[LC-ωPBE-D3(BJ)/SMD//B3LYP-D4 with no outer waters] the aqueous conversion of [TeO2(OH)4]²⁻ (octahedral, singlet) to [TeO3(OH)2]²⁻ (trigonal bipyramidal, singlet), balanced by liquid water (remark: not checked against measurements): ΔG⦵ at 25 °C = 3.4 kJ mol⁻¹
[LC-ωPBE-D3(BJ)/SMD//B3LYP-D4 with no outer waters] aqueous conversion of [Ti(C2H7O7P2)(OH)(H2O)3]²⁺ (octahedral, singlet, ligand bound by 2 phosphoryl O, protonated at alcohol O and phosphoryl O ×3) to [Ti(C2H6O7P2)(H2O)5]²⁺ (pentagonal bipyramidal, singlet, ligand bound by 2 phosphoryl O, protonated at alcohol O and phosphoryl O ×2), balanced by liquid water; ligand, in any protonation state: 1-hydroxyethane-1,1-diphosphonate (remark: not checked against measurements): ΔG⦵ at 25 °C = 54.3 kJ mol⁻¹
[PBE0-D3(BJ)/SMD//B3LYP-D4 with no outer waters] aqueous conversion of [Hf(C4H3O6)(OH)3(H2O)]²⁻ (distorted octahedral, singlet, ligand bound by 1 alcohol O and 1 carboxyl O, protonated at alcohol O) to [Hf(C4H3O6)(OH)3]²⁻ (octahedral, singlet, ligand bound by 1 alcohol O and 2 carboxyl O, protonated at alcohol O), balanced by liquid water; ligand, in any protonation state: L-tartrate (remark: not checked against measurements): ΔG⦵ at 25 °C = -16.7 kJ mol⁻¹
[LC-ωPBE-D3(BJ)/SMD//B3LYP-D4 with no outer waters] aqueous conversion of [MoO3Cl2(H2O)]²⁻ (distorted octahedral, singlet) to [MoO2Cl2(OH)2]²⁻ (octahedral, singlet), atom balance closed with H2O(liq) (remark: not checked against measurements): ΔG⦵ at 25 °C = -3.7 kJ mol⁻¹
[r²SCAN-D4/SMD//B3LYP-D4 with no outer waters] aqueous conversion of [TiOF4]²⁻ (distorted square pyramidal, singlet) to [TiF4(OH)2]²⁻ (octahedral, singlet), atom balance closed with H2O(liq) (remark: not checked against measurements): ΔG⦵ at 25 °C = 7.2 kJ mol⁻¹
[ωB97M-V/SMD//B3LYP-D4 with no outer waters] aqueous conversion of [Ti(C3H2O4)(OH)3(H2O)]⁻ (distorted octahedral, singlet, ligand bound by 2 carboxyl O) to [Ti(C3H2O4)(OH)3]⁻ (trigonal bipyramidal, singlet, ligand bound by 2 carboxyl O), balanced by liquid water; ligand, in any protonation state: malonate (remark: not checked against measurements): ΔG⦵ at 25 °C = 2.9 kJ mol⁻¹
[ωB97M-V/SMD//B3LYP-D4 with 12 explicit outer waters and a learned potential's vibrations] the aqueous conversion of [Fe(NO3)3(H2O)2] (pentagonal bipyramidal, sextet, ligand bound by 5 O) to [Fe(NO3)3(H2O)2] (capped trigonal prismatic, sextet, ligand bound by 5 O), ligand, in any protonation state: nitrate (remark: not checked against measurements; unsure by about 10 kJ/mol): ΔG⦵ at 25 °C = 6.0 kJ mol⁻¹
[r²SCAN-D4/SMD//B3LYP-D4 with no outer waters] aqueous conversion of [Sb(C4H4O6)(OH)(H2O)] (seesaw, singlet, ligand bound by 1 alcohol O and 1 carboxyl O, protonated at alcohol O and carboxyl O) to [Sb(C4H4O6)(OH)] (trigonal pyramidal, singlet, ligand bound by 1 alcohol O and 1 carboxyl O, protonated at alcohol O and carboxyl O), balanced by liquid water; ligand, in any protonation state: L-tartrate (remark: not checked against measurements): ΔG⦵ at 25 °C = 1.7 kJ mol⁻¹
[r²SCAN-D4/SMD//B3LYP-D4 with no outer waters] aqueous conversion of [MoO2(O2)(H2O)2] (roughly trigonal prismatic, singlet, ligand bound by 2 O) to [MoO(O2)(OH)2(H2O)] (octahedral, singlet, ligand bound by 2 O), balanced by liquid water; ligand, in any protonation state: peroxide (remark: not checked against measurements): ΔG⦵ at 25 °C = 0.0 kJ mol⁻¹
[PBE0-D3(BJ)/SMD//B3LYP-D4 with no outer waters] aqueous conversion of [In(CN)(H2O)6]²⁺ (pentagonal bipyramidal, singlet, ligand bound by 1 C) to [In(CN)(H2O)5]²⁺ (octahedral, singlet, ligand bound by 1 C), balanced by liquid water; ligand, in any protonation state: cyanide (remark: not checked against measurements): ΔG⦵ at 25 °C = -22.1 kJ mol⁻¹
[ωB97M-V/SMD//B3LYP-D4 with no outer waters] aqueous conversion of [NiCl2(H2O)4] (octahedral, triplet) to [NiCl2(H2O)3] (square pyramidal, triplet), atom balance closed with H2O(liq) (remark: not checked against measurements): ΔG⦵ at 25 °C = 17.0 kJ mol⁻¹
[ωB97M-V/SMD//B3LYP-D4 with 12 explicit outer waters and a learned potential's vibrations] aqueous conversion of [HfCl3(OH)(H2O)2] (octahedral, singlet) to [HfCl3(OH)(H2O)3] (pentagonal bipyramidal, singlet), atom balance closed with H2O(liq) (remark: not checked against measurements; unsure by about 10 kJ/mol): ΔG⦵ at 25 °C = 19.0 kJ mol⁻¹
[LC-ωPBE-D3(BJ)/SMD//B3LYP-D4 with no outer waters] aqueous conversion of [Cu(C2H3O2)(OH)(H2O)3] (square pyramidal, doublet, ligand bound by 1 carboxyl O) to [Cu(C2H3O2)(OH)(H2O)2] (square pyramidal, doublet, ligand bound by 2 carboxyl O), balanced by liquid water; ligand, in any protonation state: acetate (remark: not checked against measurements): ΔG⦵ at 25 °C = -0.7 kJ mol⁻¹
[ωB97M-V/SMD//B3LYP-D4 with no outer waters] the aqueous conversion of [MoOF2(OH)2]⁻ (distorted trigonal bipyramidal, doublet) to [MoOF2(OH)2(H2O)]⁻ (octahedral, doublet), balanced by liquid water (remark: not checked against measurements): ΔG⦵ at 25 °C = 8.9 kJ mol⁻¹
[r²SCAN-D4/SMD//B3LYP-D4 with no outer waters] aqueous conversion of [In(C4H4O6)(H2O)4]⁺ (octahedral, singlet, ligand bound by 1 alcohol O and 1 carboxyl O, protonated at alcohol O and carboxyl O) to [In(C4H4O6)(H2O)3]⁺ (octahedral, singlet, ligand bound by 1 alcohol OH and 2 carboxyl O, protonated at alcohol O and coordinated alcohol O), balanced by liquid water; ligand, in any protonation state: L-tartrate (remark: not checked against measurements): ΔG⦵ at 25 °C = 1.7 kJ mol⁻¹
[LC-ωPBE-D3(BJ)/SMD//B3LYP-D4 with no outer waters] aqueous conversion of [Ba(C3H2O4)(H2O)6] (distorted dodecahedral, singlet, ligand bound by 2 carboxyl O) to [Ba(C3H2O4)(H2O)6] (capped square antiprismatic, singlet, ligand bound by 3 carboxyl O), ligand, in any protonation state: malonate (remark: not checked against measurements): ΔG⦵ at 25 °C = 10.5 kJ mol⁻¹
[PBE0-D3(BJ)/SMD//B3LYP-D4 with no outer waters] aqueous conversion of [Sr(SO4)(H2O)7] (dodecahedral, singlet, ligand bound by 1 sulfuryl O) to [Sr(SO4)(H2O)6] (pentagonal bipyramidal, singlet, ligand bound by 1 sulfuryl O), balanced by liquid water; ligand, in any protonation state: sulfate (remark: not checked against measurements): ΔG⦵ at 25 °C = -2.4 kJ mol⁻¹
[ωB97M-V/SMD//B3LYP-D4 with no outer waters] the aqueous conversion of [VOF(H2O)4]⁺ (distorted octahedral, doublet) to [VOF(H2O)3]⁺ (square pyramidal, doublet), balanced by liquid water (remark: not checked against measurements): ΔG⦵ at 25 °C = 9.5 kJ mol⁻¹
[ωB97M-V/SMD//B3LYP-D4 with no outer waters] aqueous conversion of [Ni(C2H3O3)(H2O)4]⁺ (octahedral, triplet, ligand bound by 1 alcohol OH and 1 carboxyl O, protonated at coordinated alcohol O) to [Ni(C2H3O3)(H2O)5]⁺ (octahedral, triplet, ligand bound by 1 carboxyl O, protonated at alcohol O), balanced by liquid water; ligand, in any protonation state: glycolate (remark: not checked against measurements): ΔG⦵ at 25 °C = 2.5 kJ mol⁻¹
[PBE0-D3(BJ)/SMD//B3LYP-D4 with no outer waters] aqueous conversion of [Fe(NH3)3(H2O)3]²⁺ (octahedral, quintet) to [Fe(NH3)3(H2O)3]²⁺ (octahedral, singlet) (remark: not checked against measurements): ΔG⦵ at 25 °C = 126.0 kJ mol⁻¹
[r²SCAN-D4/SMD//B3LYP-D4 with no outer waters] aqueous conversion of [SnF(H2O)5]³⁺ (octahedral, singlet) to [SnF(H2O)6]³⁺ (capped trigonal prismatic, singlet), atom balance closed with H2O(liq) (remark: not checked against measurements): ΔG⦵ at 25 °C = 3.1 kJ mol⁻¹
[LC-ωPBE-D3(BJ)/SMD//B3LYP-D4 with no outer waters] aqueous conversion of [Cu(NH2OH)2(H2O)]⁺ (T-shaped, singlet, ligand bound by 2 amine N, protonated at O on N ×2) to [Cu(NH2OH)2]⁺ (linear, singlet, ligand bound by 2 amine N, protonated at O on N ×2), balanced by liquid water; ligand, in any protonation state: hydroxylamine (remark: not checked against measurements): ΔG⦵ at 25 °C = 2.4 kJ mol⁻¹
[LC-ωPBE-D3(BJ)/SMD//B3LYP-D4 with no outer waters] aqueous conversion of C2H5O7P2³⁻ (singlet, closed by a hydrogen bond from an acidic OH to another of its oxygens, protonated at alcohol O and phosphoryl O) to C2H5O7P2³⁻ (singlet, protonated at alcohol O and phosphoryl O), ligand, in any protonation state: 1-hydroxyethane-1,1-diphosphonate (remark: not checked against measurements): ΔG⦵ at 25 °C = 21.1 kJ mol⁻¹
[ωB97M-V/SMD//B3LYP-D4 with no outer waters] aqueous conversion of [Cu(CH5N)(H2O)5]²⁺ (octahedral, doublet, ligand bound by 1 amine N) to [Cu(CH5N)(H2O)4]²⁺ (square pyramidal, doublet, ligand bound by 1 amine N), balanced by liquid water; ligand, in any protonation state: methylamine (remark: not checked against measurements): ΔG⦵ at 25 °C = 4.6 kJ mol⁻¹
[r²SCAN-D4/SMD//B3LYP-D4 with no outer waters] the aqueous conversion of [Co(CO3)(H2O)4] (distorted octahedral, quartet, ligand bound by 2 O) to [Co(CO3)(H2O)5] (octahedral, quartet, ligand bound by 1 O), balanced by liquid water; ligand, in any protonation state: carbonate (remark: not checked against measurements): ΔG⦵ at 25 °C = 9.0 kJ mol⁻¹
[PBE0-D3(BJ)/SMD//B3LYP-D4 with no outer waters] aqueous conversion of [Co(C2H4NO2)2(H2O)2] (octahedral, quartet, ligand bound by 2 amine N and 2 carboxyl O) to [Co(C2H4NO2)2(H2O)3] (octahedral, quartet, ligand bound by 2 amine N and 1 carboxyl O), balanced by liquid water; ligand, in any protonation state: glycinate (remark: not checked against measurements): ΔG⦵ at 25 °C = 26.1 kJ mol⁻¹
[ωB97M-V/SMD//B3LYP-D4 with 12 explicit outer waters and a learned potential's vibrations] aqueous conversion of [ZrF(OH)2(H2O)4]⁺ (pentagonal bipyramidal, singlet) to [ZrF(OH)2(H2O)5]⁺ (dodecahedral, singlet), atom balance closed with H2O(liq) (remark: not checked against measurements; unsure by about 10 kJ/mol): ΔG⦵ at 25 °C = 6.0 kJ mol⁻¹
[ωB97M-V/SMD//B3LYP-D4 with no outer waters] aqueous conversion of [Mg(NH2OH)(OH)(H2O)4]⁺ (octahedral, singlet, ligand bound by 1 amine N, protonated at O on N) to [Mg(NH2OH)(OH)(H2O)3]⁺ (trigonal bipyramidal, singlet, ligand bound by 1 amine N, protonated at O on N), balanced by liquid water; ligand, in any protonation state: hydroxylamine (remark: not checked against measurements): ΔG⦵ at 25 °C = 20.0 kJ mol⁻¹
[LC-ωPBE-D3(BJ)/SMD//B3LYP-D4 with no outer waters] the aqueous conversion of [Co(C3H4N2)(OH)(H2O)4]⁺ (octahedral, quartet, ligand bound by 1 ring N, protonated at ring N) to [Co(C3H4N2)(OH)(H2O)2]⁺ (tetrahedral, quartet, ligand bound by 1 ring N, protonated at ring N), balanced by liquid water; ligand, in any protonation state: imidazole (remark: not checked against measurements): ΔG⦵ at 25 °C = -13.6 kJ mol⁻¹
[LC-ωPBE-D3(BJ)/SMD//B3LYP-D4 with no outer waters] aqueous conversion of [Ta(C4H5NO4)(OH)3] (distorted octahedral, singlet, ligand bound by 1 amine N and 2 carboxyl O) to [Ta(C4H6NO4)(OH)4] (octahedral, singlet, ligand bound by 2 carboxyl O, protonated at amine N), balanced by liquid water; ligand, in any protonation state: L-aspartate (remark: not checked against measurements): ΔG⦵ at 25 °C = 22.7 kJ mol⁻¹
[LC-ωPBE-D3(BJ)/SMD//B3LYP-D4 with no outer waters] aqueous conversion of [Zn(NO2)(H2O)4]⁺ (distorted octahedral, singlet, ligand bound by 2 O) to [Zn(NO2)(H2O)3]⁺ (trigonal bipyramidal, singlet, ligand bound by 2 O), balanced by liquid water; ligand, in any protonation state: nitrite (remark: not checked against measurements): ΔG⦵ at 25 °C = 5.3 kJ mol⁻¹
[ωB97M-V/SMD//B3LYP-D4 with no outer waters] aqueous conversion of [Ga(H2PO4)(OH)(H2O)4]⁺ (octahedral, singlet, ligand bound by 1 phosphoryl O, protonated at phosphoryl O ×2) to [Ga(H2PO4)(OH)(H2O)3]⁺ (trigonal bipyramidal, singlet, ligand bound by 1 phosphoryl O, protonated at phosphoryl O ×2), balanced by liquid water; ligand, in any protonation state: phosphate (remark: not checked against measurements): ΔG⦵ at 25 °C = 19.3 kJ mol⁻¹